Simulation summary

Formula, Symmetry, Case, Method, Remark, Result
Ba2Nb5O9, #123, "Cs dopant on a Ba site (Cs_Ba), 1 of 4 replaced", HSE, -, N(E) within ~0.4 eV of EF 0.113 states/eV per atom
LaZnAl, #44, "neutral La vacancy (V_La) (site 2 of 2), 24-atom supercell, referenced to the pure elements", r²SCAN, -, defect formation enthalpy ΔHf 2.96 eV
Ag6SiSO8, #141, "Au dopant on an Ag site (Au_Ag) (4-fold site), 1 of 12 replaced", HSE, -, calculated largest energy gap near the Fermi level 1.013 eV; calculated E_LUMO − E_HOMO 0.687 eV
cadmium ferrite, #141, "neutral native O interstitial (O_i), supercell of 28 atoms", WC, -, total magnetization of the cell 0.035 μB; highest spin moment of any atom 3.744 μB
Ba2WAlO6, #225, "Ga dopant on an Al site (Ga_Al), 1 of 4 replaced", r²SCAN, -, a-axis length 7.951 angstrom; mean dopant–neighbour distance over the 6 closest atoms 2.010 angstrom; lattice volume change on a per-atom basis 0.892 %
NbRu2Al, Fm-3m, "Mg substituting for Al, 1 in 8", HSE, -, ΔE_sub 2.03 eV
Ti2NbVSi4, #47, "Pb dopant on a Ti site (Pb_Ti) (next to 4 Nb and 8 Si), doped with 12.5% lead", DFT-LDA, -, N(E) within ~0.4 eV of EF 0.560 states/eV per atom
La4YAl3O12, #2, -, HSE, -, calculated band-gap energy 5.91 eV
K2MnSe2, #72, "neutral H interstitial defect (H_i), supercell of 30 atoms", PBE0, not the ground state, calculated largest energy gap near the Fermi level 2.761 eV; calculated E_LUMO − E_HOMO 2.761 eV; total magnetization of the cell 29 μB; highest spin moment of any atom 4.462 μB
Sr2IrN2(0 0 1) slab, #139, 18.6 Å thick film, r²SCAN, -, average nearest-neighbour interatomic distance 2.168 angstrom; geometric slab thickness excluding atomic radii 16.22 angstrom; minimum interatomic distance 1.840 angstrom
2H-NbS2, P63/mmc, "C substituting for S, 1 in 16", rev-vdW-DF2, doubtful: it includes the strain energy of another functional's geometry, ΔE_sub 3.18 eV
LaScNiS3(0 1 0) slab, #11, 7.5 Å thick film, GGA-PBEsol, -, specific surface energy 1.02 J/m^2
W3Rh5, #38, "neutral Rh vacancy (V_Rh) (site 2 of 3), tungsten-rich, 32 atoms/cell", r²SCAN, -, defect formation enthalpy ΔHf 2.62 eV
Au5Zn2Al2(0 0 1) slab, #12, 20.7 Å thick film, GGA-PBEsol, -, electron work function 4.55 eV
Mg2TiIr5B2, #127, "Nb dopant on a Ti site (Nb_Ti), 1 of 4 replaced", PET-MAD-S 1.6 (machine-learned potential), -, ΔE_sub 1.11 eV
GdSn2, #63, -, v2-sregTM, -, N(E) within ~0.2 eV of EF 0.483 states/eV per atom; degree of spin polarisation around EF -11.91 %; highest spin moment of any atom 6.856 μB
SrCa8Mg4, C2/m, "Ta substituting for Ca (14-fold site), 1 in 16", PET-MAD-S 1.6 (machine-learned potential), -, ΔE_sub 3.67 eV
Zn2PbSnTe4, P2/m, -, PET-OMAD-S (machine-learned potential), -, bulk elastic modulus 50 GPa
Nb5Fe(1 0 0) slab, #65, 6.8 Å thick film, MEAM (force field), -, specific surface energy 2.31 J/m^2
W3Al, #223, "Zn dopant on an Al site (Zn_Al), 1 of 8 replaced", r²SCAN, -, ΔE_sub 1.05 eV
rubidium silanide, #11, "neutral H vacancy (V_H) (site 2 of 2), supercell of 30 atoms", DFT-LDA, -, total magnetization of the cell 1 μB; highest spin moment of any atom 0.531 μB
ZrNb3CN3, #156, -, GGA-PBEsol, -, N(E) within ~0.2 eV of EF 0.417 states/eV per atom; modulus of rigidity (Hill average) 165.6 GPa; Young's modulus (Voigt–Reuss–Hill average) 422.0 GPa; elastic stiffness c11 551.1 GPa; elastic stiffness c12 190.0 GPa; elastic stiffness c13 181.0 GPa
HfIr5Al4, #123, -, PET-OMat-S (machine-learned potential), -, formation enthalpy -0.97 eV atom⁻¹
GaB3N3P, #156, -, GGA-PBEsol, -, calculated min. direct gap 0.553 eV
IrAl2O6, #136, -, r²SCAN+SOC, -, N(E) within ~0.4 eV of EF 0.337 states/eV per atom
Mn4Co5Ga, #123, -, GGA-PBEsol, -, N(E) within ~0.4 eV of EF 0.799 states/eV per atom; degree of spin polarisation around EF 71.19 %; highest spin moment of any atom 2.729 μB
Fe2Pt4Ni3, #12, "neutral Fe vacancy (V_Fe), supercell of 36 atoms", GGA-PBEsol, -, N(E) within ~0.4 eV of EF 1.115 states/eV per atom; degree of spin polarisation around EF -32.95 %; total magnetization of the cell 33.8 μB; highest spin moment of any atom 3.052 μB
ordered CuIn0.5Ga0.5SeTe(1 0 0) slab, #5, 8.8 Å thick film, HISS+SOC, -, E_vac − E_CBM 3.49 eV
PtAuAgZn, #99, "Fe dopant on a Pt site (Fe_Pt), 1 of 8 replaced", r²SCAN, -, a-axis length 2.854 angstrom; unit-cell edge length c 7.753 angstrom; mean dopant–neighbour distance over the 12 closest atoms 2.760 angstrom; lattice volume change on a per-atom basis -0.126 %
SrLaCoH6, #216, -, rMS-RPBEl, -, N(E) within ~0.2 eV of EF 0.049 states/eV per atom; degree of spin polarisation around EF -4.68 %; highest spin moment of any atom 1.258 μB
Ag2HgSiOTeSe2, #8, -, M06-SX, doubtful: it includes the strain energy of another functional's geometry, mixing energy relative to Ag2HgSiOTe3 and Ag2HgSiOSe3 in the Cm structure 5.841 meV per atom
Ag2HfCl6, #162, -, optB88-vdW, doubtful, hole conductivity effective mass (directional harmonic mean) 1.890 m0